Calculated properties

When ThOsH6 (space group R-3m) is calculated with HSE06, the formation energy is -0.49 eV/atom.